A K interstitial defect in α-Si3N4 (space group P31c) was studied in DD-RSH-CAM (remark: this charge state isn't settled), where its shortest K–N bond length, q = -1 equals 2.45 angstrom.